{"formula": "the reaction Ru(CH2CHCHCH2)(PhEt)* → Ru(CH2CHCHCH)(PhEt)* + H* on Ru(0001) precovered with 0.6 PhEt per nm²", "case": "1.59 nm² cell, PhEt: ethylbenzene", "xc": "harmonic transition-state theory on RPBE//rev-vdW-DF2", "remark": "may be too fast, as any rise to the separated fragments isn't counted; the reactant is unbound in this method, so this means little", "200 °C forward rate constant, log10(k/s⁻¹)": 11.5, "300 °C forward rate constant, log10(k/s⁻¹)": 11.8, "400 °C forward rate constant, log10(k/s⁻¹)": 12.1}
{"formula": "HCOOH* dissociation to COOH* + H* on Cl/Mo(110) with 5.3 Cl atoms/nm²", "case": "1.12 nm² cell", "xc": "harmonic transition-state theory on rev-vdW-DF2", "remark": "this method missed its lab check on clean surfaces' barriers; the layer rearranges into a higher form than its reference, and a lower one may exist; the barrier may be too high, as the path starts above the reactants' lowest state", "200 °C forward rate constant, log10(k/s⁻¹)": 10.5, "300 °C forward rate constant, log10(k/s⁻¹)": 11.0, "400 °C forward rate constant, log10(k/s⁻¹)": 11.3}
{"formula": "*CH3NH → *CH2NH + *H on the Al/Ir-terminated IrAl(110) facet", "xc": "harmonic transition-state theory on rev-vdW-DF2", "remark": "this method missed its lab check on barriers", "200 °C forward rate constant, log10(k/s⁻¹)": 7.1, "300 °C forward rate constant, log10(k/s⁻¹)": 8.1, "400 °C forward rate constant, log10(k/s⁻¹)": 8.7, "log10 of the site-normalized backward rate constant in s⁻¹ at unit coverages, 300 °C": 4.7}
{"formula": "reaction Al(N(CH3)2)3* → Al(N(CH3)2)2* + N(CH3)2* on Al/Rh-terminated RhAl(110) precovered with 12.4 F per nm²", "case": "1.77 nm² cell", "xc": "harmonic transition-state theory on rev-vdW-DF2", "remark": "this method missed its lab check on clean surfaces' barriers; the surface itself rearranges; the layer rearranges into a higher form than its reference, and a lower one may exist; an adsorbed state may be short-lived; the layer has a lower arrangement that the search missed; the layer rearranges into a lower form than its reference; may include a further rebuilding of the surface; may be too fast, as any rise to the separated fragments isn't counted", "200 °C forward rate constant, log10(k/s⁻¹)": 10.2, "300 °C forward rate constant, log10(k/s⁻¹)": 10.6, "400 °C forward rate constant, log10(k/s⁻¹)": 10.9}
{"formula": "*CH2CH(CH2)O → *CH2CHCH2 + *O over Ir(211)", "xc": "harmonic transition-state theory on optB88-vdW//rev-vdW-DF2", "remark": "the same calculation in rev-vdW-DF2 missed its lab check on barriers", "200 °C forward rate constant, log10(k/s⁻¹)": 6.3, "300 °C forward rate constant, log10(k/s⁻¹)": 7.6, "400 °C forward rate constant, log10(k/s⁻¹)": 8.5, "log10 of the site-normalized backward rate constant in s⁻¹ at unit coverages, 300 °C": -6.3}
{"formula": "*WHCl5 + *H → *WCl5 + *H2 on W(110)", "xc": "harmonic transition-state theory on optB88-vdW//rev-vdW-DF2", "remark": "the same calculation in rev-vdW-DF2 missed its lab check on barriers; a pose with a barely broken bond is lower; only an estimate, as no saddle converged", "base-10 logarithm of the per-site forward rate constant in s⁻¹ at 200 °C and unit coverages": -5.1, "base-10 logarithm of the per-site forward rate constant in s⁻¹ at 300 °C and unit coverages": -2.1, "base-10 logarithm of the per-site forward rate constant in s⁻¹ at 400 °C and unit coverages": 0.1}
{"formula": "reaction CN* → C* + N* on Si-terminated MnP-type RhSi(011) (axes b < a < c)", "xc": "harmonic transition-state theory on optB88-vdW//rev-vdW-DF2", "remark": "the same calculation in rev-vdW-DF2 missed its lab check on barriers; the barrier may be too low, as DFT didn't follow the whole path", "200 °C forward rate constant, log10(k/s⁻¹)": -22.4, "300 °C forward rate constant, log10(k/s⁻¹)": -16.5, "400 °C forward rate constant, log10(k/s⁻¹)": -12.4, "log10 of the site-normalized backward rate constant in s⁻¹ at unit coverages, 300 °C": 2.3}
{"formula": "elementary step cyclo[C(CH2)CHCHCHCH]* + O* -> cyclo[C(CH2)CCHCHCH]* + OH* on the Pt(111) surface", "xc": "harmonic transition-state theory on RPBE//rev-vdW-DF2", "base-10 logarithm of the per-site forward rate constant in s⁻¹ at 200 °C and unit coverages": -1.6, "base-10 logarithm of the per-site forward rate constant in s⁻¹ at 300 °C and unit coverages": 0.9, "base-10 logarithm of the per-site forward rate constant in s⁻¹ at 400 °C and unit coverages": 2.8, "log10 of the site-normalized backward rate constant in s⁻¹ at unit coverages, 300 °C": 8.0}
{"formula": "the reaction SiH2F2* → SiH2F* + F* on Mo/Si-terminated tetragonal MoSi2(110)", "xc": "harmonic transition-state theory on optB88-vdW//rev-vdW-DF2", "remark": "the same calculation in rev-vdW-DF2 missed its lab check on barriers; it probably has a faster way to split", "200 °C forward rate constant, log10(k/s⁻¹)": 5.0, "300 °C forward rate constant, log10(k/s⁻¹)": 6.4, "400 °C forward rate constant, log10(k/s⁻¹)": 7.4, "log10 of the site-normalized backward rate constant in s⁻¹ at unit coverages, 300 °C": 9.5, "log10 of the reaction probability per gas-surface collision at 300 °C": -0.3}
{"formula": "decomposition AlBrCl* → AlCl* + Br* over Al-terminated γ-TiAl(110)", "xc": "harmonic transition-state theory on RPBE//rev-vdW-DF2", "200 °C forward rate constant, log10(k/s⁻¹)": 9.7, "300 °C forward rate constant, log10(k/s⁻¹)": 10.2, "400 °C forward rate constant, log10(k/s⁻¹)": 10.6, "log10 of the site-normalized backward rate constant in s⁻¹ at unit coverages, 300 °C": 11.2}
{"formula": "elementary step cyclo[CH2CH2CH2CH2CH2CH2CH2CH2]* → cyclo[CH2CH2CH2CH2CH2CH2CH2CH]* + H* over Si-terminated IrSi(011) (lattice parameters b < a < c)", "xc": "harmonic transition-state theory on RPBE//rev-vdW-DF2", "remark": "the reactant is unbound in this method, so this means little", "200 °C forward rate constant, log10(k/s⁻¹)": 2.3, "300 °C forward rate constant, log10(k/s⁻¹)": 4.0, "400 °C forward rate constant, log10(k/s⁻¹)": 5.3}
{"formula": "*CHCHO + *O → *CHCO + *OH on Rh(211)", "xc": "harmonic transition-state theory on rev-vdW-DF2", "remark": "this method missed its lab check on barriers", "base-10 logarithm of the per-site forward rate constant in s⁻¹ at 200 °C and unit coverages": -1.2, "base-10 logarithm of the per-site forward rate constant in s⁻¹ at 300 °C and unit coverages": 1.3, "base-10 logarithm of the per-site forward rate constant in s⁻¹ at 400 °C and unit coverages": 3.1, "log10 of the site-normalized backward rate constant in s⁻¹ at unit coverages, 300 °C": -5.4}
{"formula": "SiClCH3(ads) → SiCH3(ads) + Cl(ads) on Ni-terminated δ-Ni2Si(100) (axes b < a < c)", "xc": "harmonic transition-state theory on rev-vdW-DF2", "remark": "this method missed its lab check on barriers", "200 °C forward rate constant, log10(k/s⁻¹)": 12.2, "300 °C forward rate constant, log10(k/s⁻¹)": 12.3, "400 °C forward rate constant, log10(k/s⁻¹)": 12.3, "log10 of the site-normalized backward rate constant in s⁻¹ at unit coverages, 300 °C": 10.8}